amorphous In-Ga oxide (In:Ga = 1:5), 12 In atoms, defect-free, quenched sample 6 / r2SCAN (remark: not checked against measurements; a learned potential made the glass) / atom-to-atom spread (1σ) of the initial-state In 1s shift: 0.19 eV / minimum initial-state ΔBE(In 1s) referenced to the average BE: -0.28 eV / max. initial-state In 1s BE shift (vs. the mean of these In atoms): 0.36 eV